First-principles data

Within r²SCAN, monoclinic V2MoO8 [No. 12] (remark: doubtful: the gap is so narrow that the bands may be crossed or inverted) is found to have a computed energy gap of 0.12 eV. Sc2MnCdC [P4/mmm] (on the lattice of Sc2MnAuC) was studied in PBEsol+DMFT, where its computed energy gap equals 0.00 eV. Within PBEsol+DMFT, cubic Nb6GaBi [No. 200] is found to have a computed energy gap of 0.00 eV. Within r²SCAN+rVV10, rhombohedral PoSe2 [No. 166] is found to have a computed energy gap of 0.59 eV.